DFT results

With r²SCAN, we obtain for BaPr2CuO5 [P4/mbm] a net magnetic moment excluding 4f moments of 1 μB per formula unit and a magnetization μ₀M without 4f moments of 0.087 T.

Calculations on NdCo2As2 [I4/mmm, #139] with r²SCAN yield a net magnetic moment excluding 4f moments of 1.86 μB per formula unit, a magnetization μ₀M without 4f moments of 0.26 T and a P(E$_{F}$) in % without 4f magnetic moments of 2.

Calculations on NdMn$_{2}$Ge$_{2}$ [I4/mmm, tetragonal] with r²SCAN yield a net magnetic moment excluding 4f moments of 0.00 μB per formula unit.

Calculations on Tl3Sm3NpS8 [R-3m] with r²SCAN+rVV10 yield a net magnetic moment excluding 4f moments of 0.00 μB per formula unit.

Calculations on Tl3Ho2PuS6 [C2/m] with r²SCAN+rVV10 yield a net magnetic moment excluding 4f moments of 0.00 μB per formula unit.

Calculations on PrCu3Ru4O12 [Im-3, #204] with r²SCAN (remark: 4f levels left out) yield a net magnetic moment excluding 4f moments of 4 μB per formula unit, a magnetization μ₀M without 4f moments of 0.22 T and a P(E$_{F}$) in % without 4f magnetic moments of -100.

Calculations on CsDyMnS$_{3}$ [Cmcm, orthorhombic] with r²SCAN+rVV10 yield a net magnetic moment excluding 4f moments of 0.00 μB per formula unit.

With r²SCAN, we obtain for NdMn$_{4}$Al$_{8}$ [I4/mmm, tetragonal] a net magnetic moment excluding 4f moments of 0.00 μB per formula unit.

Calculations on TbMn$_{2}$Ge$_{2}$ [I4/mmm, tetragonal] with r²SCAN yield a net magnetic moment excluding 4f moments of 0.00 μB per formula unit.

With r²SCAN, we obtain for Li2PrNpO2Se2 [P4mm] a net magnetic moment excluding 4f moments of 0.00 μB per formula unit.

Calculations on Cs$_{2}$DyNp$_{3}$O$_{12}$ [R$\bar{3}$m, rhombohedral] with r²SCAN (remark: 4f levels left out) yield a net magnetic moment excluding 4f moments of 2 μB per formula unit, a magnetization μ₀M without 4f moments of 0.069 T and a P(E$_{F}$) in % without 4f magnetic moments of 100.

Calculations on Pr$_{2}$Co$_{2}$Al [C2/c, monoclinic] with r²SCAN yield a net magnetic moment excluding 4f moments of 0.00 μB per formula unit.

With r²SCAN, we obtain for Ho$_{2}$Co$_{3}$Si$_{5}$ [C2/c, monoclinic] a net magnetic moment excluding 4f moments of 0.69 μB per formula unit, a magnetization μ₀M without 4f moments of 0.055 T and a P(E$_{F}$) in % without 4f magnetic moments of -3.

Calculations on BaTbMn$_{2}$O$_{5}$ [P4/nmm, tetragonal] with r²SCAN+U yield a net magnetic moment excluding 4f moments of 0.00 μB per formula unit.

With r²SCAN, we obtain for Tb2FeC4 [Ibam] a net magnetic moment excluding 4f moments of 0.00 μB per formula unit.

Calculations on ErCoGa [Pnma, orthorhombic] with r²SCAN yield a net magnetic moment excluding 4f moments of 0.00 μB per formula unit.